Simulation summary

Crystal & Space group & Case & experimental value & Theory & Remark & Result \\
\hline
K2TaAsO6 & Fm-3m & - & - & GGA-PBE & - & density ρ 6.069 g/cm^3; mean nearest-neighbour (NN) spacing 2.068 Å; unit-cell edge length a 7.779 Å; mean bond length at the K site for 3-fold coordination 2.751 Å \\
Ga3Al2AsSb4 & Cm & - & - & r²SCAN & - & formation enthalpy -0.28 eV atom⁻¹ \\
PdPtGe2 & Pmn2_1, orthorhombic & - & - & GGA-PBEsol & - & mean bond length at the Pd site for 10-fold coordination 2.729 Å \\
AuCdSn2 & P-3m1 & - & - & GGA-PBEsol & - & average volume per atom 24.5 Å^3/atom \\
MnTe2 (manganese ditelluride) & Fd-3m, cubic & (001) slab, 10.9 Å thick & - & PET-OMat-S (machine-learned potential) & - & specific surface energy 0.29 J m-2 \\
MgZnCl4 & C2/m & sheet, 2 layers & - & LDA & - & E_vac − E_VBM 8.06 eV \\
KLaC2O6 & Cm, monoclinic & (010) slab, 10.4 Å thick & - & GGA-PBEsol & - & CBM depth below vacuum 2.11 eV \\
fluorite-type CoSi2 & Fm-3m & (111) surface, 9.2 Å film & CoSi2 (Fm-3m): work function 4.4 eV & GGA-PBEsol & - & workfunction 5.22 eV \\
ZrTi3VN5 & I4mm, tetragonal & (110) slab, 4.3 Å thick & - & GGA-PBE & - & mean nearest-neighbour (NN) spacing 2.065 Å; slab thickness between the outermost nuclei 2.304 Å; closest atom–atom distance 2.029 Å \\
CoFe & Cmmm & (100) surface, 6.9 Å film & - & LDA (VWN) & - & magnetic moment 2.22 μ_B/atom \\
Cs2P3 & Fmmm & Sr substituting for Cs (10-fold site), 25% Sr & - & PBE0 & doubtful: the moment doesn't fit the electron count, so bands are partly filled on this k-mesh & calculated largest gap near E_F 0.539 eV; calculated highest occupied to lowest unoccupied eigenvalue gap 0.000 eV; total spin moment per cell 0.750 μ_B; max. atomic spin moment m_s 0.063 μ_B \\
ordered CoSi0.25Ge0.75 & R3, rhombohedral & - & - & GGA-PBE & - & frequency of the highest optical mode at Γ in the computed cell 380.8 cm⁻¹; E_mix (ref. CoSi and CoGe, both P213) 18.46 meV per atom \\
ordered Sn0.5Ge0.5Se2 & - & 2D sheet & - & GGA-PBEsol & - & CBM depth below vacuum 5.51 eV \\
ReFe3 & P6_3/mmc, hexagonal & (10-11) slab, 8.8 Å thick & - & r²SCAN & doubtful & workfunction 4.59 eV \\
Li3Ga2 & R-3m & neutral Ga vacancy, 35-atom cell, Ga-rich & - & PET-OMAD-S (machine-learned potential) & - & energy of formation 1.23 eV \\
FeCoPdNi & Pm, monoclinic & - & - & EAM (force field) & doubtful: it relaxed to a cell whose proportions differ from the given one's by over 8% & arithmetic mean of the Voigt and Reuss shear moduli 43.85 GPa; aggregate Young's modulus Y (VRH) 120.8 GPa; frequency of the highest optical mode at Γ in the computed cell 310.5 cm⁻¹; Poisson's ratio ν_H in the Hill approximation 0.378; v_L (polycrystal) 4.836 km s⁻¹; polycrystalline transverse sound velocity 2.144 km s⁻¹ \\
B4 magnesium monoxide & - & (11-20) slab, 8.3 Å thick & bulk MgO (Fm-3m): band gap 7.8 eV (direct) & HSE06 & - & calculated energy band gap 4.56 eV \\
1T-platinum(IV) selenide & P-3m1, trigonal & 2D sheet, 1L & - & rVV10 & - & cleavage energy E_cl 0.51 J m-2 \\
YPb3 & Pm-3m, cubic & (111) slab, 8.5 Å thick & - & LDA & doubtful: it includes the strain energy of another functional's geometry & specific surface energy 0.57 J m-2 \\
NiCu2 & Fm-3m, cubic & (111) slab, 15.9 Å thick & - & HSE06 & - & calculated energy band gap 0.00 eV \\
HfTiSi2 & P21/m & (010) surface, 7.4 Å film & - & GGA-PBE & doubtful: it includes the strain energy of another functional's geometry & specific surface energy 1.88 J m-2 \\
CrTi3ZrN5 & I4mm, tetragonal & (110) slab, 8.6 Å thick & - & GGA-PBEsol & - & mean nearest-neighbour (NN) spacing 2.018 Å; slab thickness between the outermost nuclei 6.735 Å; closest atom–atom distance 1.922 Å \\
BaTiS3 & Pm & neutral Ba interstitial, 30-atom cell, from the pure elements & - & GGA-PBE & doubtful & energy of formation -0.12 eV \\
Ti2CN & Pmmn & (010) surface, 8.5 Å film & - & GGA-PBEsol & - & calculated energy band gap 0.00 eV \\
ordered In0.25Ga0.75Se & Cm, monoclinic & 2D sheet, 2 ML & - & PBE+D3(BJ) & - & CBM effective mass 0.14 mₑ \\
B2 nickel monoaluminide & - & B_i[0] defect, supercell size: 32 atoms, chemical potential limit: Al-rich & - & GGA-PBEsol & - & energy of formation 3.02 eV \\
SnPb3O4 & I4mm, tetragonal & 2D sheet, 2 ML & - & rVV10 & - & calculated energy band gap 1.51 eV \\
ordered W0.5Mo0.5Te2 & Cm, monoclinic & - & - & r²SCAN & - & directionally averaged hole effective mass (harmonic mean) 1.296 mₑ \\
Ag2CuAl & I-4m2, tetragonal & (100) slab, 7.7 Å thick & - & EAM (force field) & - & specific surface energy 1.14 J m-2 \\
Si2Sb3AsO14 & P3, trigonal & - & - & SCAN & doubtful & directionally averaged hole effective mass (harmonic mean) 3.882 mₑ \\
BaCaF2Cl2 & P4mm, tetragonal & S_Cl defect (13-fold site), with 12.5% sulfur & - & GGA-PBE & - & total spin moment per cell 1 μ_B; max. atomic spin moment m_s 0.819 μ_B \\
B2 RuTi & Pm-3m & (110) surface, 6.5 Å film & - & BLYP & doubtful: it includes the strain energy of another functional's geometry & specific surface energy 1.90 J m-2 \\